Calculated properties

[DFT-LDA] stack of two identically oriented BN monolayers gliding from the Ab Bc to the Ab Ca arrangement, under a normal load of 1 GPa, stacking sequence read from the bottom, uppercase = anion (remark: not checked against measurements): C11 (2D, monolayer) = 299.1 N/m, C12 (2D, monolayer) = 70.7 N/m
[DFT-LDA] parallel-stacked bilayer WS2 along the AbA BcB → AbA CaC sliding path, strain: +2% biaxial, stacking order: bottom → top, anions: uppercase (remark: not checked against measurements): C11 (2D, monolayer) = 136.7 N/m, C12 (2D, monolayer) = 28.6 N/m
[DFT-LDA] R-type H-MoTe2 homobilayer undergoing interlayer translation from AbA BcB to AbA CaC registry, under a normal load of 0.5 GPa, stacking sequence read from the bottom, uppercase = anion (remark: not checked against measurements): C11 (2D, monolayer) = 96.5 N/m, C12 (2D, monolayer) = 20.2 N/m
[r2SCAN+rVV10] a parallel bilayer of MoS2 sliding from AbA BcB to AbA CaC stacking, under a vertical pressure of 2 GPa, sites lettered from the bottom, anions in capitals (remark: not checked against measurements): C11 (2D, monolayer) = 144.5 N/m, C12 (2D, monolayer) = 36.0 N/m
[DFT-LDA] antiparallel bilayer HfS2 sliding from AbC AcB to AbC BaC stacking, strain: +4% biaxial, stacking order: bottom → top, anions: uppercase (remark: not checked against measurements): C11 (2D, monolayer) = 67.9 N/m, C12 (2D, monolayer) = 6.1 N/m